trigonal Ta3CrAl2C2 in P3m1 | DFT-r2SCAN | Cr–C nearest-neighbor distance: 2.01 Å | Ta–C nearest-neighbor distance: 2.16 Å | Cr–Al nearest-neighbor distance: 2.79 Å | Ta–Al nearest-neighbor distance: 2.84 Å
cubic PdTi4S8 in F-43m | DFT-r2SCAN | Pd–S nearest-neighbor distance: 2.31 Å | Ti–S nearest-neighbor distance: 2.43 Å